{"compound": "monoclinic NpSe3", "space_group": "P21/m, #11", "system": "two-dimensional structure, 2 layers", "method": "PBEsol+D4", "calculated band gap [eV]": 0.00}
{"compound": "SnZnSSe", "space_group": "R3m", "system": "sheet, 3 layers", "method": "HSE06@PBE", "calculated Eg (direct) [eV]": 1.777}